{"formula": "H₃PO₄ attack on a Si(OH)F₂-OSiH₃ cluster representing SiO₂ with Si–O bond rupture in aqueous medium", "case": "microsolvated with 1 extra H2O, 1 mol·L⁻¹ etchant, associative (via adduct)", "xc": "ωB97M-V/SMD//B3LYP-D4", "remark": "this method missed its lab check", "free energy of the pre-reaction complex with respect to the isolated reactants at 25 °C [kJ mol⁻¹]": 19.0, "Gibbs free energy of the first intermediate (adduct) relative to the separated reactants at 25 °C [kJ mol⁻¹]": 28.4, "G_rel of intermediate 2 (adduct, 25 °C, reference: reactants at infinite separation) [kJ mol⁻¹]": 51.3, "Gibbs energy ΔG of the Si–O bond-breaking transition state TS3 at 25 °C referenced to infinitely separated reactants [kJ mol⁻¹]": 52.7, "relative free energy of the product complex (PC) at 25 °C, with the sum of the isolated reactants set to zero [kJ mol⁻¹]": 33.8}
{"formula": "oxidation of the Si-H bond of Si(SiH₃)₂(OH)-H by peracetic acid in HF-containing aqueous solution, Si(SiH₃)₂(OH)-H modelling Si", "case": "stepwise oxidation by 1 molar preassociated etchant with 3 added explicit waters", "xc": "ωB97M-V/SMD//B3LYP-D4", "remark": "this method missed its lab check", "free energy of the pre-reaction complex with respect to the isolated reactants at 25 °C [kJ mol⁻¹]": 15.2, "Gibbs free energy of the first intermediate (adduct) relative to the separated reactants at 25 °C [kJ mol⁻¹]": 57.9, "free energy at 25 °C of the second activated complex (4 hydrogen transfers) relative to the sum of the individual reactant free energies [kJ mol⁻¹]": 62.2, "G_rel of intermediate 2 (adduct, 25 °C, reference: reactants at infinite separation) [kJ mol⁻¹]": 35.2, "Gibbs energy of the third transition state relative to the separated reactants (H-O forms, Si-H breaks, O-O breaks and 3 H transfers, 25 °C) [kJ/mol]": 107.7, "relative free energy of the product complex (PC) at 25 °C, with the sum of the isolated reactants set to zero [kJ mol⁻¹]": -436.5}
{"formula": "the aqueous cleavage of the Si-Si bond of SiF3-SiH(SiH3)2 (a cluster model of silicon) by water", "case": "3 further explicit waters, in pure water, associative path", "xc": "PBE0-D3(BJ)/SMD//B3LYP-D4", "remark": "this method missed its lab check", "free energy of the pre-reaction complex with respect to the isolated reactants at 25 °C [kJ mol⁻¹]": 23.8, "activation free energy from the separated reactants to the first transition state (Si–O bond formation) at 25 °C [kJ mol⁻¹]": 27.0, "Gibbs free energy of the first intermediate (adduct) relative to the separated reactants at 25 °C [kJ mol⁻¹]": 9.9, "ΔG(separated reactants → transition state 2) for forming the Si–O bond at 25 °C [kJ mol⁻¹]": 45.9, "G_rel of intermediate 2 (adduct, 25 °C, reference: reactants at infinite separation) [kJ mol⁻¹]": 32.9, "ΔG‡ for Si-O cleavage with H transfer via TS3 measured from the separated reactants at 25 °C [kJ mol⁻¹]": 42.9}
{"formula": "aqueous-phase scission of the Si-C linkage by F⁻ in the Si(CH₃)(OH)₂-CH₃ cluster representing a low-κ organosilicate dielectric", "case": "associative attack at 1 molar etchant, with 3 more water molecules included explicitly", "xc": "PBE0-D3(BJ)/SMD//B3LYP-D4", "remark": "this method missed its lab check", "free energy of the pre-reaction complex with respect to the isolated reactants at 25 °C [kJ mol⁻¹]": 20.2, "activation free energy from the separated reactants to the first transition state (Si–F bond formation) at 25 °C [kJ mol⁻¹]": 84.8, "Gibbs free energy change for forming the intermediate adduct from the separated reactants at 25 °C [kJ mol⁻¹]": 67.8, "ΔG(isolated reactants → transition state 2) for Si–C cleavage accompanied by H transfer at 25 °C [kJ mol⁻¹]": 165.9, "relative free energy of the product complex (PC) at 25 °C, with the sum of the isolated reactants set to zero [kJ mol⁻¹]": -56.4}